DFT results

Task: estimate the r2SCAN meta-GGA result for the B_Ga–Fᵢ pair in wurtzite GaN (P6₃mc) (charge -1, C3v symmetry, local vibrational mode: the 5th highest of 7, 2-fold degenerate) (remark: may lie within the host's longitudinal optical band).
Answer: mode kinetic energy fraction on the defect B 0.39, mode kinetic energy fraction on N at 1.62 Å from the defect's B 0.08, fraction of the mode's kinetic energy on an N atom 1.63 Å from the defect's B (larger fraction of 2 such atoms) 0.07 and fraction of the mode's kinetic energy on an N atom 1.63 Å from the defect's B (smaller fraction of 2 such atoms) 0.07